anatase TiO2 co-doped with 1 Y substituting for Ti and 1 interstitial Li per 8 formula units, stress-free P1 structure, lowest-energy arrangement identified
functional: r²SCAN+rVV10
remark: not checked against measurements
average bond length at the Y sites: 2.219 Å
effective coordination number (ECN) of yttrium: 5.8
average bond length at the Ti sites: 1.941 Å
effective coordination number (ECN) of titanium: 5.7
average bond length at the Li sites: 1.931 Å
effective coordination number (ECN) of lithium: 5